Calculated properties

According to DFT-PBEsol, Ba₂MgO₆S [No. 225] has a mean electron mass of 0.35 electron masses. At the r²SCAN+rVV10 level, perovskite yttrium chromite (ε_[100] = +0.8%, uniaxial) (remark: not the ground state; doubtful: the result may have an error that comes from the set-up or the analysis) shows a mean electron mass of 1.61 electron masses. At the rev-vdW-DF2 level, octafluoronaphthalene (C₁₀F₈) (+2.4% axial strain along [010] at fixed cross-section) (remark: doubtful) shows a mean electron mass of 8.32 electron masses. At the DFT-r2SCAN level, Al₄As₄GaSb [No. 44] (+0.75% biaxial strain parallel to (001)) shows a mean electron mass of 0.18 electron masses. According to DFT (LDA), GeO₆TaY [No. 149] (-1% biaxial strain parallel to (0001)) has a mean electron mass of 0.64 electron masses. According to SG4, alpha-SnSe [Pnma] (+6.75% shear strain between [100] and [001]) has a mean electron mass of 0.19 electron masses. At the DFT-r2SCAN level, NaCl (table salt) [No. 160] shows a mean electron mass of 0.49 electron masses. According to DFT-PBEsol, Mg2LaSbO6 [R3] has a mean electron mass of 0.45 electron masses. According to r²SCAN+rVV10, Na2AlH5 [P4/mmm] has a mean electron mass of 0.44 electron masses. At the HSE06+D3 level, C₆H₁₇PN₂O₅ [No. 2] shows a mean electron mass of 0.79 electron masses. According to HSE06+D3(BJ), C₂N₂S₂Se [No. 62] (under an applied pressure of 1 GPa) has a mean electron mass of 0.73 electron masses. According to DFT-r2SCAN, CaCdOS [No. 186] (+1.5% axial strain along [0001] at fixed cross-section) has a mean electron mass of 0.29 electron masses. At the optB88-vdW level, BrF₂I₃Rb₂ [No. 63] (ordering with Amm2 symmetry, 50% of pairs unlike) shows a mean electron mass of 0.39 electron masses. At the DFT (LDA) level, PtS₄Sn [No. 156] shows a mean electron mass of 0.53 electron masses. According to DFT-HSE06, Zn3SSe2 [P3m1] has a mean electron mass of 0.16 electron masses. At the DFT-r2SCAN level, GeO₄Ti [No. 115] (in the unit cell of HfGeO₄) shows a mean electron mass of 0.34 electron masses. According to DFT-PBEsol, CsFGeO₃Pb [No. 187] (remark: doubtful) has a mean electron mass of 0.70 electron masses. According to DFT (LDA), SSeZr [No. 31] has a mean electron mass of 0.55 electron masses. According to rVV10, C₂₀H₁₆Br₂ [No. 2] (under an applied pressure of 1.5 GPa) has a mean electron mass of 1.36 electron masses. At the DFT-r2SCAN level, CsPZn [No. 187] (ε_[11̄00] = -0.8%, uniaxial) (remark: doubtful) shows a mean electron mass of 0.59 electron masses. According to DFT-r2SCAN, AsRhTh [No. 216] (remark: doubtful) has a mean electron mass of 0.12 electron masses. At the PBEsol+U level, Li₂Se₂SiTe₂Zn [No. 5] (remark: doubtful) shows a mean electron mass of 0.28 electron masses. At the DFT-HSE06 level, A-type Y2O3 [P-3m1] (-1% uniaxial strain along [11-20]) shows a mean electron mass of 0.76 electron masses. According to DFT-HSE06, Rb2NaNF6 [Fm-3m] has a mean electron mass of 1.40 electron masses.